Relaxed structures from a DFT study of CF adsorbed on bare monoclinic HfO2(-111)

They can include metastable forms and reference structures, such as a clean host or a free molecule. Learned potentials proposed many of the starting structures, and made any amorphous part.

A slab (CFHf36O72, net moment 1 μB), relaxed in r2SCAN+rVV10 with the first 36 atoms held:
110
Lattice="11.8704 0 0 -4.9449 11.0328 0 0 0 26" pbc="T T F"
O 7.925 3.174 5
O 2.319 6.852 5
O -3.286 10.529 5
O 10.59 0.415 5.448
O 4.985 4.093 5.448
O -0.62 7.771 5.448
O 4.385 0.5 5.553
O -1.22 4.177 5.553
O 5.045 7.855 5.553
O 8.164 0.628 5.949
Hf 9.442 2.306 5.904
O 2.559 4.306 5.949
Hf 3.837 5.984 5.904
O -3.046 7.983 5.949
Hf -1.768 9.662 5.904
O 1.771 1.988 6.135
O 8.036 5.665 6.135
O 2.431 9.343 6.135
Hf 3.791 2.556 6.16
Hf -1.815 6.234 6.16
Hf 4.451 9.911 6.16
Hf 6.25 0.095 6.445
Hf 0.579 0.316 6.425
Hf 0.645 3.773 6.445
Hf 6.844 3.994 6.425
Hf 6.91 7.45 6.445
Hf 1.239 7.671 6.425
O 5.826 2.099 6.943
O 0.221 5.776 6.943
O 6.486 9.454 6.943
O -0.571 2.208 7.154
O 5.695 5.886 7.154
O 0.089 9.564 7.154
O 8.513 3.061 7.492
O 2.908 6.738 7.492
O -2.697 10.416 7.492
O 3.73 2.9 8.137
O -1.872 6.569 8.128
O 4.405 10.259 8.126
O 6.638 0.179 8.494
O 1.043 3.859 8.505
O 7.292 7.532 8.494
O 0.24 0.279 8.739
O 6.49 3.944 8.731
O 0.882 7.612 8.741
Hf 5.479 2.028 9.035
Hf -0.118 5.695 9.032
Hf 6.148 9.382 9.027
O 4.214 0.423 9.176
O -1.396 4.108 9.172
O 4.871 7.794 9.195
Hf -0.278 2.254 9.278
Hf 5.972 5.92 9.277
Hf 0.372 9.593 9.27
Hf 8.538 3.544 9.498
Hf 2.931 7.212 9.501
Hf -2.664 10.902 9.501
O 9.656 1.674 9.589
O 4.033 5.354 9.57
O -1.567 9.017 9.577
Hf 8.374 0.084 9.724
Hf -2.845 7.429 9.732
Hf 2.792 3.758 9.787
O 2.432 9.194 10.028
O 1.772 1.855 10.096
O 8.004 5.517 10.059
O 7.228 1.919 10.269
O 1.6 5.591 10.298
O -3.997 9.27 10.267
O 4.516 2.855 10.642
O -1.128 6.529 10.643
O 5.182 10.241 10.639
O -0.23 2.798 11.28
O 5.96 6.402 11.293
O 0.418 10.093 11.272
O 8.856 3.559 11.602
O 3.226 7.242 11.626
O -2.362 10.878 11.585
O 8.044 0.008 11.812
O -3.204 7.371 11.83
O 2.544 3.772 11.929
Hf 7.64 1.996 12.318
Hf 7.622 5.458 12.348
Hf 2.084 9.146 12.32
Hf -3.594 9.379 12.31
Hf 1.419 1.813 12.364
Hf 1.904 5.742 12.36
O 0.81 7.504 12.503
O 0.235 0.155 12.584
O 6.518 3.741 12.604
Hf -1.204 6.91 12.606
Hf 5.131 10.632 12.598
Hf 4.531 3.021 12.691
O 5.761 1.379 12.902
Hf -1.204 3.492 12.867
O 0.046 5.193 12.889
Hf 5.088 7.286 12.876
O 6.371 8.893 12.871
Hf -0.535 10.743 12.888
O 9.498 1.61 13.216
O -1.75 8.942 13.237
O 3.262 1.522 13.328
O -2.387 5.363 13.317
O 3.939 9.107 13.306
O 3.552 5.879 13.734
O 0.326 2.624 13.768
O 6.537 6.295 13.761
O 0.995 9.873 13.774
C 4.053 4.658 14.159
F 4.418 4.765 15.453

A slab (CFHf36O72, net moment 1 μB), relaxed in r2SCAN+rVV10 with the first 36 atoms held:
110
Lattice="11.8704 0 0 -4.9449 11.0328 0 0 0 26" pbc="T T F"
O 7.925 3.174 5
O 2.319 6.852 5
O -3.286 10.529 5
O 10.59 0.415 5.448
O 4.985 4.093 5.448
O -0.62 7.771 5.448
O 4.385 0.5 5.553
O -1.22 4.177 5.553
O 5.045 7.855 5.553
O 8.164 0.628 5.949
Hf 9.442 2.306 5.904
O 2.559 4.306 5.949
Hf 3.837 5.984 5.904
O -3.046 7.983 5.949
Hf -1.768 9.662 5.904
O 1.771 1.988 6.135
O 8.036 5.665 6.135
O 2.431 9.343 6.135
Hf 3.791 2.556 6.16
Hf -1.815 6.234 6.16
Hf 4.451 9.911 6.16
Hf 6.25 0.095 6.445
Hf 0.579 0.316 6.425
Hf 0.645 3.773 6.445
Hf 6.844 3.994 6.425
Hf 6.91 7.45 6.445
Hf 1.239 7.671 6.425
O 5.826 2.099 6.943
O 0.221 5.776 6.943
O 6.486 9.454 6.943
O -0.571 2.208 7.154
O 5.695 5.886 7.154
O 0.089 9.564 7.154
O 8.513 3.061 7.492
O 2.908 6.738 7.492
O -2.697 10.416 7.492
O 3.729 2.903 8.135
O -1.868 6.567 8.122
O 4.404 10.268 8.129
O 6.641 0.187 8.495
O 1.033 3.845 8.508
O 7.296 7.547 8.491
O 0.238 0.283 8.73
O 6.485 3.943 8.73
O 0.879 7.62 8.739
Hf 5.478 2.03 9.025
Hf -0.097 5.701 9.043
Hf 6.141 9.382 9.028
O 4.215 0.425 9.168
O -1.382 4.095 9.226
O 4.871 7.796 9.176
Hf -0.297 2.25 9.301
Hf 5.974 5.938 9.283
Hf 0.389 9.599 9.286
Hf 8.524 3.548 9.485
Hf 2.92 7.214 9.51
Hf -2.657 10.873 9.462
O 9.643 1.685 9.595
O 4.05 5.35 9.571
O -1.553 9.021 9.601
Hf 8.368 0.079 9.744
Hf -2.846 7.426 9.722
Hf 2.77 3.801 9.767
O 8.005 5.524 10.029
O 2.438 9.2 10.031
O 1.787 1.827 10.056
O 7.221 1.927 10.279
O 1.626 5.595 10.281
O -3.985 9.297 10.267
O 4.505 2.87 10.642
O -1.164 6.485 10.614
O 5.203 10.271 10.635
O 6.005 6.471 11.286
O 0.459 10.176 11.269
O -0.204 2.677 11.384
O 8.829 3.59 11.598
O 3.267 7.252 11.585
O -2.365 10.943 11.589
O 8.048 0.003 11.835
O -3.179 7.392 11.811
O 2.403 3.677 11.873
Hf 1.572 1.698 12.176
O 0.778 7.518 12.226
Hf 7.624 1.994 12.327
Hf 7.615 5.52 12.342
Hf -3.603 9.37 12.321
Hf 2.1 9.095 12.356
Hf 2.042 5.747 12.456
Hf 4.511 3.222 12.604
O 6.519 3.791 12.581
Hf -1.141 6.949 12.557
Hf 5.157 10.608 12.598
O 0.275 0.188 12.697
Hf -1.328 3.611 12.782
O 6.382 8.867 12.83
O 5.762 1.466 12.931
O 0.099 5.152 12.896
Hf 5.01 7.162 12.913
Hf -0.469 10.816 12.882
O 4.058 5.179 13.052
O 9.523 1.648 13.18
O -1.725 8.973 13.19
O 3.305 1.649 13.295
O -2.366 5.399 13.263
O 3.982 9.093 13.286
O 6.585 6.319 13.783
O 0.989 9.871 13.779
F 2.513 6.912 14.052
O 0.7 2.474 14.166
C -0.26 2.927 14.752

A slab (CFHf36O72, net moment 1 μB), relaxed in r2SCAN+rVV10 with the first 36 atoms held:
110
Lattice="11.8704 0 0 -4.9449 11.0328 0 0 0 26" pbc="T T F"
O 7.925 3.174 5
O 2.319 6.852 5
O -3.286 10.529 5
O 10.59 0.415 5.448
O 4.985 4.093 5.448
O -0.62 7.771 5.448
O 4.385 0.5 5.553
O -1.22 4.177 5.553
O 5.045 7.855 5.553
O 8.164 0.628 5.949
Hf 9.442 2.306 5.904
O 2.559 4.306 5.949
Hf 3.837 5.984 5.904
O -3.046 7.983 5.949
Hf -1.768 9.662 5.904
O 1.771 1.988 6.135
O 8.036 5.665 6.135
O 2.431 9.343 6.135
Hf 3.791 2.556 6.16
Hf -1.815 6.234 6.16
Hf 4.451 9.911 6.16
Hf 6.25 0.095 6.445
Hf 0.579 0.316 6.425
Hf 0.645 3.773 6.445
Hf 6.844 3.994 6.425
Hf 6.91 7.45 6.445
Hf 1.239 7.671 6.425
O 5.826 2.099 6.943
O 0.221 5.776 6.943
O 6.486 9.454 6.943
O -0.571 2.208 7.154
O 5.695 5.886 7.154
O 0.089 9.564 7.154
O 8.513 3.061 7.492
O 2.908 6.738 7.492
O -2.697 10.416 7.492
O 3.741 2.897 8.133
O -1.873 6.591 8.135
O 4.394 10.246 8.121
O 6.634 0.189 8.492
O 1.037 3.859 8.498
O 7.297 7.512 8.5
O 0.224 0.269 8.735
O 6.504 3.952 8.733
O 0.885 7.62 8.728
Hf 5.481 2.019 9.034
Hf -0.131 5.711 9.029
Hf 6.171 9.375 9.041
O 4.206 0.436 9.203
O -1.391 4.109 9.171
O 4.887 7.775 9.229
Hf -0.276 2.242 9.276
Hf 5.973 5.92 9.29
Hf 0.378 9.608 9.272
Hf 8.549 3.524 9.467
Hf 2.928 7.218 9.48
Hf -2.69 10.868 9.526
O 9.651 1.677 9.586
O 4.031 5.351 9.562
O -1.546 9.029 9.588
Hf 8.371 0.077 9.726
Hf 2.769 3.755 9.74
Hf -2.843 7.48 9.77
O 1.774 1.83 10.049
O 2.422 9.193 10.031
O 8.056 5.514 10.057
O -3.98 9.267 10.249
O 7.224 1.934 10.276
O 1.618 5.604 10.278
O 4.547 2.915 10.647
O -1.1 6.558 10.643
O 5.132 10.217 10.606
O -0.227 2.795 11.267
O 6.017 6.285 11.344
O 0.442 10.156 11.262
O 8.818 3.589 11.596
O 3.262 7.247 11.596
O -2.388 10.911 11.666
O 8.049 0.028 11.822
O 2.445 3.677 11.828
O -3.204 7.354 11.887
Hf 7.801 5.39 12.203
Hf 1.427 1.76 12.322
Hf 7.622 2.015 12.333
Hf 2.012 5.665 12.325
Hf 2.055 9.177 12.335
O 0.145 0.143 12.401
Hf -3.58 9.375 12.531
Hf 4.484 3.232 12.616
Hf -1.093 6.91 12.606
O 0.927 7.468 12.559
Hf 5.132 10.577 12.565
O 6.299 8.755 12.703
O 5.722 1.511 12.823
O 6.528 3.861 12.765
Hf 4.946 7.213 12.797
Hf -1.145 3.459 12.887
O 0.15 5.153 12.914
Hf -0.527 10.831 12.864
O -1.512 8.889 13.055
O 9.487 1.627 13.199
O 3.896 5.297 13.21
O 3.297 1.701 13.301
O -2.299 5.332 13.29
O 3.903 9.043 13.301
O 0.346 2.555 13.767
O 1.019 9.989 13.766
C 6.755 6.232 14.219
F -3.608 9.781 14.423
O 5.845 6.724 14.826
